First-principles data

We ran PET-MAD-S 1.6 (machine-learned potential) on ordered Ta0.25Nb0.75C (Pmm2) and found that its bulk modulus is 258 GPa. We ran PBE+D3 on ordered InSe0.5S0.5 (R3m) and found that its bulk modulus is 28 GPa. When MgZr2As3Cl (P4/mmm) is calculated with PBEsol, the bulk modulus is 86 GPa. When ScNbB4 (Pmmm) is calculated with MACE-MPA-0 (machine-learned potential), the bulk modulus is 244 GPa. When In2GaAlP4 (P-42m) is calculated with PBE, the bulk modulus is 69 GPa. When PtLiSi (F-43m) is calculated with SevenNet-l3i5 (machine-learned potential), the bulk modulus is 109 GPa. Experimentally, Ge (4-coordinated, Fd-3m) has a bulk modulus of 75 GPa. When 4H-Ge (P6_3/mmc) is calculated with LDA, the bulk modulus is 73 GPa. When wurtzite SiGe (P63mc) is calculated with PBE, the bulk modulus is 74 GPa. When Pd5Co3Ni2 (Cmmm) is calculated with MACE-MPA-0 (machine-learned potential), the bulk modulus is 177 GPa. We ran r2SCAN on Rb3As5O9 (P31m) and found that its bulk modulus is 16 GPa. As measured, BaTiO3 (Pm-3m) has a bulk modulus of 200 GPa (cubic perovskite). When cubic BaTiO3 (Pm-3m) is calculated with PBE, the bulk modulus is 163 GPa. When Ti3CoSi4 (Pm) is calculated with MACE-MPA-0 (machine-learned potential), the bulk modulus is 145 GPa. Measurements on Fe (bcc, Im-3m) find a bulk modulus of 169.8 GPa. When Fe (Fm-3m) is calculated with PBE (remark: doubtful), the bulk modulus is 286 GPa. We ran SevenNet-l3i5 (machine-learned potential) on AuHgGe8 (C222) and found that its bulk modulus is 57 GPa. When In2GaSb3 (Cmc2_1) is calculated with PET-OMat-S+D3(BJ) (machine-learned potential), the bulk modulus is 44 GPa. When ReSeTe (P6_3mc) is calculated with PBE+D3(BJ), the bulk modulus is 45 GPa.